Q: What does r2SCAN+rVV10 give for amorphous SnAlWO$_{x}$ (Sn:Al:W = 59:22:19) (remark: a learned potential made the glass)?
A: The electronic dielectric constant ε$_{el}$ is 3.94 and the static dielectric constant κ is 13.4.